Computed values

When CCN* → CN* + C* on the Ni-terminated δ-Ni2Si(100) surface (b < a < c) is calculated with optB88-vdW//rev-vdW-DF2 (remark: the same calculation in rev-vdW-DF2 missed its lab check), the energy barrier for the surface reaction from the adsorbed initial state is 1.10 eV.
We ran RPBE//rev-vdW-DF2 on Si(CH3)2(OC(CH3)(CHC(CH3)(O)))* → acac* + Si(CH3)2* on Ru(0001) (acac: acetylacetonate) and found that its energy barrier for the surface reaction from the adsorbed initial state is 0.43 eV.